{"compound": "KAgCu2Cl4", "space_group": "I222", "method": "r2SCAN+rVV10", "ΔE_f [eV/atom]": -1.03}
{"compound": "chromium beryllium boride (CrBeB)", "space_group": "Pnma", "method": "DFT (r2SCAN)", "ΔE_f [eV/atom]": -0.30}
{"compound": "O₅PRu", "space_group": "C2/c", "method": "DFT (r2SCAN)", "ΔE_f [eV/atom]": -1.67}
{"compound": "Th-Ir-Pd compound Th₄Ir₅Pd₃", "space_group": "Pmmm", "method": "DFT (r2SCAN)", "ΔE_f [eV/atom]": -0.86}
{"compound": "iron chromium vanadium oxide (Fe₂CrVO₆)", "space_group": "R3", "method": "DFT (r2SCAN)", "ΔE_f [eV/atom]": -2.12}
{"compound": "CuF₇Ge", "space_group": "Imma", "method": "DFT (r2SCAN)", "ΔE_f [eV/atom]": -2.15}
{"compound": "Ti-Ta-V compound Ti₄Ta₃V", "space_group": "Im-3m", "method": "DFT (r2SCAN)", "ΔE_f [eV/atom]": 0.13}
{"compound": "ZrWSi", "space_group": "I4/mmm", "method": "DFT (PBE)", "ΔE_f [eV/atom]": -0.58}